Computed values

According to r²SCAN, AsPdV (space group P-62m, hexagonal) has a bulk modulus of 139 GPa.